r2SCAN+rVV10 gives a free-standing (010) film of 6 cation layers cut from polar orthorhombic (Pca21) Hf0.5Zr0.5O2 (polar axis c, Hf and Zr in alternate planes, with 2 HCl taken up on each face per 27 Å² cell) (remark: not checked against measurements; sensitive to the arrangement of H; the k-mesh can miss a band edge) an ionization energy averaged over both surfaces of 8.05 eV, a χ (mean of both faces) of 4.21 eV and a computed electronic band gap (counting any surface states) of 3.9 eV.